1. Y2Cu2O5 (Pnma), (010) surface, ending in Y over 2 O: r²SCAN theoretical Eg,surf 0.22 eV
2. Mg(NO₃)₂ (magnesium nitrate) (Pa3̄), (1 0 0) surface, half a layer of Mg termination above O: r²SCAN theoretical Eg,surf 3.07 eV
3. Bi₄Sb₂S₉ (C2/c), (1 1 2̄) surface, 3 S termination above 3 S and Bi₄Sb₂: r2SCAN+rVV10 theoretical Eg,surf 1.49 eV
4. TiCu₄Se₄ (I4̄2m), (0 0 1) surface, half a layer of Cu termination above 2 Se: r²SCAN theoretical Eg,surf 1.42 eV
5. C₆H₈Cl₂CuN₂ (C2/m), (1 0 0) surface, H₂Cl termination above 2 H: r2SCAN+rVV10 theoretical Eg,surf 1.35 eV
6. RbNiCl₃ (rubidium nickel chloride) (P6₃/mmc), (101̄0) surface, Rb termination above Cl: r2SCAN+U theoretical Eg,surf 3.38 eV
7. ZrP2S7 (Fddd), (101) surface, ending in S over S: r2SCAN+rVV10 theoretical Eg,surf 1.59 eV
8. Ca3Si2As4 (P21/c), (010) surface, ending in Ca2As over As: r²SCAN theoretical Eg,surf 1.01 eV